compound, symmetry, method, result
CsLiCrO4, F-43m, GW (G0W0@PBE), theoretical VBM–CBM gap 5.80 eV
Ge11Si, "Cm, No. 8", PET-OMAD-S (machine-learned potential), "G_H 40.55 GPa; Young's modulus E in the Hill approximation 101.0 GPa; Voigt-Reuss-Hill Poisson ratio ν_VRH 0.246; theoretical Vickers hardness (H_v, empirical model) 6.124 GPa; longitudinal sound speed in the polycrystalline material 4.864 km s⁻¹; transverse acoustic velocity v_T in polycrystalline form 2.825 km s⁻¹"